a learned potential, harmonic, on a structure that the potential relaxed and DFT didn't predicts that Ni7BeGe4 (Pm) (element: Be) has a frequency of the softest zone-centre optic mode with a machine-learning interatomic potential (negative when imaginary) of 68 cm-1, an ω_max(Γ) (MLIP, no LO-TO splitting) of 361 cm-1, a MLIP-predicted frequency of the softest cell-doubling mode (negative for an unstable mode) of 28 cm-1, an imaginary soft-mode frequency from an ML potential (most negative value, 0 if none) of 0 cm-1, a highest phonon wavenumber calculated with a machine-learning force field of 373 cm-1 and an average vibrational frequency calculated with a machine-learned force field of 188 cm-1.
a learned potential, harmonic, on a structure that the potential relaxed and DFT didn't gives NF3 (R3m) a frequency of the softest zone-centre optic mode with a machine-learning interatomic potential (negative when imaginary) of 47 cm-1, an ω_max(Γ) (MLIP, no LO-TO splitting) of 1036 cm-1, a MLIP-predicted frequency of the softest cell-doubling mode (negative for an unstable mode) of -10 cm-1 and a highest phonon wavenumber calculated with a machine-learning force field of 1056 cm-1.
a learned potential, harmonic, on a structure that the potential relaxed and DFT didn't gives La3Ag (R-3c) a frequency of the softest zone-centre optic mode with a machine-learning interatomic potential (negative when imaginary) of 26 cm-1, an ω_max(Γ) (MLIP, no LO-TO splitting) of 126 cm-1, a MLIP-predicted frequency of the softest cell-doubling mode (negative for an unstable mode) of -11 cm-1, an imaginary soft-mode frequency from an ML potential (most negative value, 0 if none) of -11 cm-1 and a highest phonon wavenumber calculated with a machine-learning force field of 126 cm-1.
a learned potential, harmonic, on a structure that the potential relaxed and DFT didn't predicts that AgHgBeInTe4 (I-4) has a frequency of the softest zone-centre optic mode with a machine-learning interatomic potential (negative when imaginary) of 36 cm-1, an ω_max(Γ) (MLIP, no LO-TO splitting) of 455 cm-1, a MLIP-predicted frequency of the softest cell-doubling mode (negative for an unstable mode) of 24 cm-1, an imaginary soft-mode frequency from an ML potential (most negative value, 0 if none) of 0 cm-1, a highest phonon wavenumber calculated with a machine-learning force field of 461 cm-1 and an average vibrational frequency calculated with a machine-learned force field of 143 cm-1.